Simulation summary

According to AM05, ordered Al0.5Ga0.5N [#156] (remark: doubtful: it includes the strain energy of another functional's geometry) has an energy relative to the P-3m1 order of 3.162 meV/atom.
According to rVV10, ZrSi3S8 [#10] has an energy relative to the P-3m1 order of -24.44 meV/atom.
According to rev-vdW-DF2, MnFe [P-6m2] (P-6m2 order with 56% unlike pairs) (remark: doubtful: it includes the strain energy of another functional's geometry) has an energy relative to the P-3m1 order of 9.791 meV/atom.
At the GAM level, the cobalt nickel vanadium antimonide CoNiV2Sb4 [#162] (remark: doubtful: it includes the strain energy of another functional's geometry) shows an energy relative to the P-3m1 order of -1.701 meV/atom.